Calculations on a 2D form of lithium aluminium chloride with DFT (PBEsol) yield an ionization energy of 7.51 eV.
With hybrid DFT (HSE06), we obtain for a 2D form of plumbous oxide an ionization energy of 5.32 eV.
Calculations on a 2D form of HfZrS3Se with hybrid DFT (HSE06) yield an ionization energy of 6.43 eV.
With hybrid DFT (HSE06), we obtain for a 2D form of ZrSnS4 an ionization energy of 7.24 eV.